DFT results

compound; symmetry; theory; energy above hull [meV/atom]; cohesive energy [eV/atom]; density [g/cm³]; formation energy with spin-orbit coupling [eV/atom]; experimental value
Ba2BiInS5; Cmc21; r2SCAN+rVV10; 0.0; 4.30; 5.15; -1.479; density 5.118 g/cm³ (single crystal, 293 K, X-ray density, single-crystal X-ray diffraction)